4H-SiC (P6$_3$mc), complex of a N-for-C substitution and a Si vacancy ($\mathrm{N_{C}}$–$\mathrm{V_{Si}}$), C_h–Si_k site pair, total magnetization 1 μ_B (q = -2) and 0 μ_B (q = -3) by DD-r²SCAN => transition level above valence band (-2/-3) 2.87 eV, transition level below conduction band (-2/-3) 0.63 eV
ZrHfO$_4$ (Pc), La-for-Zr substitution ($\mathrm{La_{Zr}}$), net magnetization 1 μB (q = 0), 0 μB (q = -1) by HSE06 (remark: the same atoms are lower as another defect) => transition level above valence band (0/-1) 0.75 eV, transition level below conduction band (0/-1) 4.87 eV
hexagonal GaN, complex of a Fe-for-Ga substitution and a Ga vacancy ($\mathrm{Fe_{Ga}}$–$\mathrm{V_{Ga}}$), lowest formation energy configuration for each q by HSE06 (remark: the spin is unsure; not checked against measurements) => transition level above valence band (+1/0) 0.72 eV, pressure coefficient of the transition level's height above the valence band (+1/0) -21 meV/GPa, pressure coefficient of the transition level's depth below the conduction band (+1/0) 59 meV/GPa
ferroelectric LiNbO3 (R3c), Rh on Nb's site by r²SCAN with HSE06 band edges (remark: less sure for a partly filled d or f shell; the host's gap is unsure) => transition level above valence band (+2/+1) 0.92 eV, transition level below conduction band (+2/+1) 4.11 eV, transition level above valence band (+1/0) 1.96 eV, transition level below conduction band (+1/0) 3.07 eV, transition level above valence band (0/-1) 2.26 eV, transition level below conduction band (0/-1) 2.77 eV
wurtzite AlN (P6$_3$mc), complex of a Si-for-Al substitution and a Ti-for-Al substitution ($\mathrm{Si_{Al}}$–$\mathrm{Ti_{Al}}$), lowest formation energy configuration for each q by r2SCAN (remark: not checked against measurements) => transition level above valence band (0/-1) 4.84 eV, pressure coefficient of the transition level's height above the valence band (0/-1) 13 meV/GPa, pressure coefficient of the transition level's depth below the conduction band (0/-1) 29 meV/GPa
baddeleyite-type HfO$_2$, complex of a C-for-O substitution and an In-for-Hf substitution ($\mathrm{C_{O}}$–$\mathrm{In_{Hf}}$), lowest formation energy configuration for each q by DD-r²SCAN (remark: the pair may not be bound; its two charges lie on unlike sites or axes; not checked against measurements) => transition level above valence band (0/-3) 3.77 eV, pressure coefficient of the transition level's height above the valence band (0/-3) 21 meV/GPa, pressure coefficient of the transition level's depth below the conduction band (0/-3) -13 meV/GPa
orthorhombic ZnMgO$_2$ (Pmc2$_1$), Pt-for-Mg substitution ($\mathrm{Pt_{Mg}}$), alloy with ordered site occupancies by DD-RSH-CAM (remark: spin-orbit coupling matters here, and is left out; less sure for a partly filled d or f shell; the host's gap may be too wide) => transition level above valence band (+3/+2) 0.66 eV, transition level below conduction band (+3/+2) 5.08 eV, transition level above valence band (+2/+1) 2.17 eV, transition level below conduction band (+2/+1) 3.57 eV, transition level above valence band (+1/0) 3.38 eV, transition level below conduction band (+1/0) 2.36 eV
cubic GaAs, complex of a Ga antisite on the As site and a Te-for-As substitution ($\mathrm{Ga_{As}}$–$\mathrm{Te_{As}}$), lowest formation energy configuration for each q by r2SCAN (remark: the spin is unsure) => transition level above valence band (+1/0) 0.01 eV, pressure coefficient of the transition level's height above the valence band (+1/0) -11 meV/GPa, pressure coefficient of the transition level's depth below the conduction band (+1/0) 122 meV/GPa
monoclinic WO$_3$ (P2$_1$/c), Au-for-W substitution ($\mathrm{Au_{W}}$) by HSE06 (remark: spin-orbit coupling matters here, and is left out; less sure for a partly filled d or f shell; the host's gap is unsure) => transition level above valence band (0/-3) 1.82 eV, transition level below conduction band (0/-3) 1.35 eV
arsenic atom replacing selenium in a free-standing 1T-HfSe$_2$ monolayer by r²SCAN+rVV10+SOC (remark: a shallow level, mostly set by the cell's size; depends on the cell's size; one charge is never the lowest in HSE06 (negative U); such values missed their lab check) => transition level above valence band (0/-1) 0.21 eV, transition level below conduction band (0/-1) 0.57 eV, transition level relative to the vacuum level (0/-1) -5.50 eV
Mg3CdTe4 (P-43m), Ru on Mg's site, an ordered alloy by DD-RSH-CAM (remark: spin-orbit coupling matters here, and is left out; less sure for a partly filled d or f shell; a charge may not be stable) => transition level above valence band (+2/+1) 0.04 eV, transition level below conduction band (+2/+1) 3.32 eV
α-Al2O3 (R-3c), Mo on Al's site, net spin 3 μB at charge 0 and 2 μB at charge -1 by HSE06 => transition level above valence band (0/-1) 6.67 eV, transition level below conduction band (0/-1) 1.45 eV